DFT results

Ag₂S₃ [Fdd2, No. 43] by HSEsol → calculated band gap 1.85 eV
Ba₂GaFe₃O₈ [P3, No. 143] by DFT (PBEsol) (remark: not the ground state; doubtful: the gap is so narrow that the bands may be crossed or inverted) → calculated band gap 0.09 eV
VSnPtSe₆ [Cm, No. 8], FM state by DFT-LDA → calculated band gap 0.00 eV
ordered Ba₀.₅Ca₀.₅Pb₂ [Pnma, No. 62], biaxially strained by +1.5% in the (010) plane by HSE06 hybrid DFT → calculated band gap 0.00 eV
ZrRu₂N [P4/nmm, No. 129], same cell size and shape as ZrNb₂N by HSE06 hybrid DFT → calculated band gap 0.00 eV
PZO (PbZrO₃) [R-3c, No. 167] by r2SCAN meta-GGA → calculated band gap 3.20 eV
La₉Co₂NiBi₃ [P-3m1, No. 164], +2.4% uniaxial strain parallel to [1-100] by DFT (PBEsol) → calculated band gap 0.00 eV
Ge₆S₃Se₂Te [Cm, No. 8], biaxially strained by +1.2% in the (001) plane by HSE06 hybrid DFT → calculated band gap 0.42 eV
TaSSe [R3m, No. 160] by optB88-vdW → calculated band gap 0.00 eV [experiment: TaSSe (1T, P-3m1): band gap = 0 eV (a metal, no gap)]
cesium hexachlororhenate (Cs₂ReCl₆) [Fm-3m, No. 225] by HSE06 hybrid DFT → calculated band gap 3.01 eV
Sn2CoN2 [I4/mmm] by PBEsol+DMFT → calculated band gap 0.00 eV
ordered SnSe₀.₅Te₀.₅ [Cm, No. 8] by B3LYP → calculated band gap 1.09 eV
ZrTi₂PdSi₄ [Pm, No. 6] by DFT (PBEsol) → calculated band gap 0.00 eV
B4 zinc oxide, [11-20]–[1-100] shear strain: +1.5% by HSE06 hybrid DFT → calculated band gap 2.45 eV [experiment: unstrained ZnO (P63mc): band gap = 3.37 eV (300 K)]
Pb2CdSnS4 [P4mm], +1.5% biaxial strain in the (001) plane by HSE06 hybrid DFT → calculated band gap 0.46 eV
ordered Mg₀.₅Hg₀.₅S [P3m1, No. 156] by AM05 → calculated band gap 0.73 eV